Computed values

formula, system, method, remark, result
"aqueous H2O2 etch step on an oxidized Ti nitride surface (cluster TiF3-NH2, Ti-N bond broken, O-O bond kept)", "3 further explicit waters, etchant at 1 mol/L, a path on which the metal first binds the new group", LC-ωPBE-D3(BJ)/SMD//B3LYP-D4, this method missed its lab check; includes the metal's uptake of water; the metal may hold too few waters, "Gibbs energy change ΔG for forming the prereaction complex from the separated reactants at 25 °C -95.9 kJ/mol; Gibbs free energy of the first intermediate (bond intact, new non-water ligand on the metal) relative to the separated reactants at 25 °C -86.3 kJ/mol; relative Gibbs energy of TS2 (3 H transfers, 25 °C, separated reactants = 0) -66.4 kJ/mol; ΔG of the second intermediate vs. separated reactants (bond intact, new ligand other than H2O on the metal, 25 °C) -109.0 kJ/mol; G_rel of the 3rd TS (Ti–N bond scission with H transfer, T = 25 °C, zero at isolated reactants) -65.0 kJ/mol; Gibbs free energy of the product complex relative to the separated reactants at 25 °C -131.5 kJ/mol"
the aqueous cleavage of the Si-Si bond of Si(SiH3)F2-SiH3 (a cluster model of silicon) by F⁻, "2 further explicit waters, etchant at 1 mol/L, associative path", DLPNO-CCSD(T)/CBS//B3LYP-D4 plus ωB97M-V/SMD solvation, this method missed its lab check, "Gibbs energy change ΔG for forming the prereaction complex from the separated reactants at 25 °C 25.4 kJ/mol; G(TS1) − G(separated reactants) for Si–F formation at 25 °C 27.9 kJ/mol; ΔG of the first intermediate (adduct) vs. separated reactants at 25 °C -22.9 kJ/mol; Gibbs energy of the second transition state relative to the separated reactants (Si-O forms and Si-Si breaks, 25 °C) 38.2 kJ/mol; ΔG of the second intermediate vs. separated reactants (bond broken, new group bound to the center, 25 °C) 36.3 kJ/mol; ΔG(TS3, 2 H transfers) vs. separated reactants at 25 °C 39.7 kJ/mol"